First-principles data

A W-on-Hf substitution complexed with a Ca-on-Hf substitution (WHf–CaHf) in monoclinic HfO₂ (space group #14) was studied in HSE (remark: shallow levels aren't counted), where its lowest stable charge equals -3 e.